First-principles data

BaPdF5 (space group P-1) / HSE06 / computed direct band gap: 2.44 eV / computed band gap with SOC: 2.32 eV
C12H14N2NiO4 (space group C2/c) / HSE06 / computed direct band gap: 3.93 eV
CaZr(AsO4)2 (space group C2/m) / r²SCAN / computed direct band gap: 3.79 eV
YCuW2O8 (space group P-1) / r²SCAN / computed direct band gap: 1.51 eV / computed band gap with SOC: 1.30 eV
C38H22Br2N2O6Zn (space group P-1) / HSE06 / computed direct band gap: 2.27 eV / computed band gap with SOC: 2.25 eV
BaNiPdO4 (space group Imma) / r2SCAN+U / computed direct band gap: 1.21 eV
Na2CeCo3F12 (space group R-3m) / r2SCAN+U / computed direct band gap: 1.26 eV
Fr2NaPuAt6 (space group Fm-3m) / r2SCAN+rVV10 / computed direct band gap: 0.59 eV / computed band gap with SOC: 0.68 eV
C14H14S2 (space group P21/c) / r2SCAN+rVV10 / computed direct band gap: 3.47 eV
K2AuOH (space group P21/m) / HSE06 / computed direct band gap: 3.16 eV / computed band gap with SOC: 2.69 eV / computed spin-orbit-corrected direct band-gap energy: 3.08 eV
Cs2PbHg2Te4 (space group C2/m) / r2SCAN+rVV10 / computed direct band gap: 0.97 eV / computed band gap with SOC: 0.59 eV
LaBiSe3 (space group Pnma) / HSE06 / computed direct band gap: 1.76 eV / computed band gap with SOC: 1.27 eV / computed spin-orbit-corrected direct band-gap energy: 1.30 eV